- InGa₅AlAs₇ [R3m, rhombohedral], neutral As vacancy defect (Vac_As) (site 7 of 7), 42-atom supercell, referenced to the pure elements: rMS-RPBEl (remark: doubtful: it includes the strain energy of another functional's geometry) ΔE_f 3.20 eV
- Y₃Pt₄Ge₄ [C2/m, monoclinic], neutral Ge vacancy defect (Vac_Ge) (3-fold site), 33-atom supercell, referenced to the pure elements: HSE06 hybrid DFT (remark: doubtful: it includes the strain energy of another functional's geometry) ΔE_f 2.36 eV
- La₂SnI₂ [P3̄m1, trigonal], neutral Sn vacancy defect (Vac_Sn), 35-atom supercell, referenced to the pure elements: DFT-LDA (remark: doubtful: it includes the strain energy of another functional's geometry) ΔE_f 2.79 eV
- martensitic NbCo₂Sn, neutral Sn vacancy defect (Vac_Sn) (14-fold site), 32-atom supercell, referenced to the pure elements: DFT (PBEsol) ΔE_f 2.74 eV